Computed values

PBE+D3 predicts that Hg2Al3InSe8 (space group C2) (remark: doubtful: it includes the strain energy of another functional's geometry) has an enthalpy of mixing ΔH_mix from the I-4 end members HgIn2Se4 and HgAl2Se4 of 0.892 meV atom⁻¹.